First-principles data

tetragonal BaTiO3 [P4mm] was studied in AM05, where its electron effective mass equals 0.60 m₀. When it is measured, the electron mass is 6.5 m_e (n-type).
Within PBE, cubic double perovskite Sr2CdWO6 [Fm-3m] (at 2 GPa) is found to have an electron effective mass of 2.18 m₀.
RbKAl2Br8 [Cmmm] was studied in r2SCAN+rVV10, where its electron effective mass equals 0.38 m₀.
Sc2O3 (scandium(III) oxide) [No. 167] (at 6 GPa) was studied in r2SCAN, where its electron effective mass equals 1.69 m₀.
ordered W0.5Mo0.5S1.5Te0.5 [No. 156] (+1.5% shear strain between [1-100] and [0001]) was studied in PBE+D3(BJ) (remark: doubtful), where its electron effective mass equals 0.56 m₀.
Within PBEsol, potassium manganese sulfide (K2MnS2) [No. 72] (+1.6% uniaxial strain along [100], other dimensions held) is found to have an electron effective mass of 4.00 m₀.
HfSiC2 [No. 160] was studied in PBEsol, where its electron effective mass equals 0.85 m₀.
Within SCAN, ScAlO3 (scandium orthoaluminate) [No. 161] (+2% uniaxial strain along [1-100]) (remark: doubtful) is found to have an electron effective mass of 5.84 m₀.
Within mBJ, wurtzite AlN [P63mc] is found to have an electron effective mass of 0.34 m₀.
ordered In0.75Ga0.25Se0.75S0.25 [No. 156] was studied in PBE+D3(BJ), where its electron effective mass equals 0.09 m₀.
gallium aluminum arsenide (Ga2AlAs3) [No. 44] (+1.6% uniaxial strain along [010], other dimensions held) was studied in GLLB-SC, where its electron effective mass equals 0.06 m₀.
ScBi2AlO6 [R3] was studied in PBE, where its electron effective mass equals 0.57 m₀.
Within LDA, ordered Hf0.5Zr0.5Cl4 [No. 3] (-1% biaxial strain in the (100) plane) (remark: doubtful) is found to have an electron effective mass of 5.19 m₀.
Within LDA, trigonal yttrium oxide sulfide (+2% biaxial strain in the (11-20) plane) is found to have an electron effective mass of 0.67 m₀.
Within PBE, ordered Rb0.75Na0.25LiS [No. 215] is found to have an electron effective mass of 0.35 m₀.
AlF3 (aluminum trifluoride) [No. 167] (on the lattice of RhF3) was studied in RPBE, where its electron effective mass equals 0.65 m₀.
ZnSiSe3 [No. 8] (at 1 GPa) was studied in optB88-vdW (remark: doubtful), where its electron effective mass equals 1.01 m₀.
gallium aluminum arsenide (Ga5AlAs6) [No. 8] was studied in PBE, where its electron effective mass equals 0.03 m₀.
Within r2SCAN, ordered W0.75Mo0.25O3 [No. 75] (remark: doubtful) is found to have an electron effective mass of 0.26 m₀.
Cd2STe [Cm] was studied in r2SCAN+rVV10, where its electron effective mass equals 0.11 m₀.
Within PBEsol, ordered Mg0.25Zn0.75O [No. 156] (-2.4% biaxial strain in the (11-20) plane) is found to have an electron effective mass of 0.20 m₀.
Within PBE, Al2InGaO6 [P-6m2] is found to have an electron effective mass of 0.27 m₀.
Within r2SCAN, an ultrathin sheet of Sb2Se2Te is found to have an electron effective mass of 0.12 m₀.
Within rSCAN, ordered W0.75Mo0.25SeTe [No. 8] is found to have an electron effective mass of 0.50 m₀.
Within GLLB-SC, Pb3HfZrTiO9 [No. 156] (+1% biaxial strain in the (0001) plane) is found to have an electron effective mass of 0.57 m₀.
MgCaO2 [R-3m] (-1% biaxial strain in the (11-20) plane) was studied in PBE, where its electron effective mass equals 0.36 m₀.
Zn7SeSTe5 [No. 8] was studied in r2SCAN, where its electron effective mass equals 0.13 m₀.
ordered Hf0.25Zr0.75O2 [No. 65] (on the lattice of HfSn3O8) was studied in PBE (remark: doubtful), where its electron effective mass equals 0.85 m₀.
Within r2SCAN, ordered BaZr0.5Ti0.5O3 [No. 123] is found to have an electron effective mass of 0.67 m₀.
Within PBEsol, ordered Mg0.5Zn0.5SiO3 [No. 8] is found to have an electron effective mass of 0.36 m₀.
Within PBE+D3(BJ), CdZnGeO4 [Imma] is found to have an electron effective mass of 0.20 m₀.
Within optB86b-vdW, ordered Sc0.75Al0.25N [No. 6] (on the lattice of In3AlN4) (remark: doubtful) is found to have an electron effective mass of 1.35 m₀.